Calculated properties

Formula; Space group; System; Method; Remark; Result
zirconium(III) nitride (ZrN); No. 225; vacancy-mediated migration of K, on the Zr sublattice, in a pair with one Zr vacancy; r2SCAN; this method missed its lab check; Q at fixed vacancy concentration 4.11 eV
am-HfO2 with a surface OH concentration of 6.7 per nm²; -; "surface Hf atom (bonded to 7 O, and to Cl of the adsorbate; 3.3 Å below the adsorbate-free surface's top heavy atom) beside intact adsorbed SiMe2Cl2, coverage 0.84 × 10¹⁴ cm⁻²"; PBEsol ΔSCF on r2SCAN+rVV10 geometries; "its lab check passed, but had no case like this; one small patch, and a learned potential made the glass; its calibration, in a metal, may not carry over; at best metastable, as a reacted form is lower; a bond of the surface opens; less sure for a transition metal in a compound"; E_B(Hf 4f7/2) (adsorbate-free surface E_vac = 0, calibrated to one experimental line) 20.56 eV
unsupported (-111) nanosheet comprising 6 cationic layers of m-HfO2 (P21/c); -; 2 H2O per face per 44 Å² cell, 2 La_Hf and 1 O vacancy, second-layer cation dopants; r2SCAN on r2SCAN+rVV10 geometries; the same calculation in r2SCAN+rVV10 missed its lab check; relative energy of La at this site vs. the film center (negative if more stable here) -0.170 eV per La
NbN; P-6m2; Cl migration by the interstitial mechanism, at rest Cl takes a site of N and pushes that atom out, at the highest saddle for diffusion in three dimensions, Cl next to 1 N and 1 Nb, host N displaced off the lattice sites; r2SCAN; rough, from a coarse k-mesh; defect relaxation volume 19.7 Å3
N on O's site near the interface of SiO2 on Si(001); -; 1.3 Å into the amorphous SiO2 from interface 2, at a site bonded to 2 Si, Fermi level at the VBM of Si, against N2 molecules and O2 molecules; HISS; "one site in one model; includes a wider rearrangement of the stack; not checked against measurements"; "defect formation energy in charge state +1 5.39 eV; defect formation energy in charge state 0 4.92 eV; defect formation energy in charge state -1 4.95 eV"
In-Ga-O in the amorphous phase (In:Ga at. ratio 1:5); -; "Ga atom (bonded to 4 O; 3.94 Å from the defect) at interstitial H (charge +1; as a hydroxyl; nearest metals Ga at 2.5 Å, Ga at 2.6 Å, In at 2.7 Å, Ga at 3.2 Å and Ga at 3.4 Å)"; LAK on r2SCAN geometries; "such values missed their lab check; a learned potential made the glass; includes a lasting rearrangement of the glass"; C_Q(⁷¹Ga) 25.5 MHz
gaseous C5Me5H; -; name: pentamethylcyclopentadiene; binary-encounter-Bethe (BEB) theory on G0W0 levels//ωB97X-D3(BJ); this method missed its lab check; maximum total ionisation cross section by electron impact 27.5 Å²
Si(100)-(2×1), with one F on each dimer atom; -; "Zr atom (in C9H17N2Zr; bonded to 2 N and 5 C, and to 2 F of the surface) of reacted ZrCp(NMe2)3 (split into C9H17FN2Zr (with F from the slab, on F) and C2H6N (on Si)), coverage 0.85 per nm²"; r2SCAN on r2SCAN+rVV10 geometries; other products may be lower; "Bader charge on Zr in the ground state 2.34 e; Bader charge on Zr in the core-hole state, including the charge of the hole 2.25 e; Bader electrons gained by the adsorbate upon core-hole creation (overestimates the charge transfer) 0.18"
aqueous cleavage of the Si-N bond of Si(OSiH3)3-NHSiH3 (a cluster model of silicon oxynitride) by HO2⁻ (keeping its O-O bond); -; with 3 extra explicit water molecules and 1 M etchant, via an associative route; B3LYP-D4/C-PCM; "this method missed its lab check; ωB97M-V's Si-N barriers are far below those from measured etch rates"; Gibbs free energy increase at 25 °C between the two points that define the ωB97M-V barrier 38.1 kJ/mol
β-Ga2O3; C2/m; C on O's site, charge -1, spin 1/2, on the O site with 3 Ga at a mean 1.87 Å, about Cs symmetry, nucleus: Ga with 4 O at 1.84 to 1.85 Å, 3.36 Å from the atom with the most spin, mean of 2 alike; r2SCAN on HSE06 geometries; "the isotropic part lacks core polarization; in a test radical the isotropic part was over 25% off the all-electron value"; "⁶⁹Ga isotropic hyperfine coupling -6.12 MHz; anisotropic part (A∥ − a_iso)/2 of the ⁶⁹Ga hyperfine interaction 0.23 MHz"
a-ZrF4; -; reaction Zr* + 4 F* + C2H6(g) → Zr vacancy + ZrF3(C2H5)(g) + HF(g) at a top Zr atom (originally bonded to 6 F), 1.39 nm² surface cell; RPBE//r2SCAN+rVV10; "r2SCAN+rVV10 missed its lab check on which materials etch; one site of one small amorphous model"; energy of the overall reaction per atom removed 3.76 eV
single interstitial Ti atom in a-Si3N4; -; charge: 0, configurational average over supercells; HSE06 on r2SCAN geometries; "not checked against measurements; a learned potential made the glass; the guest binds to a flaw of the glass in some cells; a lower path may be missing; charge or spin leaves the guest in some cells"; diffusion barrier for 10 Å of travel starting at the global-minimum site 4.12 eV
WF6 on silicon-terminated tetragonal WSi2(112) with a pre-existing N(CH3)2 coverage of 3.2 per nm²; -; surface cell area 1.24 nm²; rev-vdW-DF2; this method missed its lab check on clean surfaces; "adsorption energy, with more negative values meaning stronger binding -1.00 eV; adsorption energy relative to that on the clean surface (positive = destabilized) -0.03 eV"
Ruddlesden-Popper Sr5Ti4O13 with 1 La for Sr and 1 Sc for Ti in 2 formula units; -; lowest arrangement found, stress-free, space group P1, the ideal Ruddlesden-Popper cell's axes a ≤ b; PBEsol; "not checked against measurements; includes local shifts around the defects"; "mean polar displacement Δ_Ti along a 0.021 Å; b component of the average Ti polar displacement 0.024 Å; c component of the average Ti polar displacement 0.016 Å"
amorphous In2O3; -; "In atom (bonded to 6 O; 3.47 Å from the defect) at an O vacancy holding one H (charge +1; as H on metal; the missing O was bonded to 4 In; nearest metals In at 2.0 Å, In at 2.1 Å, In at 2.2 Å, In at 2.9 Å and In at 3.5 Å)"; HSE06 on r2SCAN geometries; "such values missed their lab check, which had only other elements; a learned potential made the glass"; ¹¹⁵In NQCC (C_Q) 330 MHz
indium monophosphide (InP); No. 216; Ge substituting for P at the In core of a 90° Shockley partial, Burgers vector 1/6⟨112⟩, line along ⟨110⟩, glide plane (111), core structure: glide set, with the double-period reconstruction, one defect per 16.7 Å of line; dielectric-dependent r2SCAN hybrid on r2SCAN geometries; "the same calculation in r2SCAN missed its lab check in Si; includes the potential of a charged line, which depends on the cell"; E_b to the dislocation, attraction positive, E_F − E_VBM = 64% of E_g, q = +1 at the core and -1 in the bulk 0.63 eV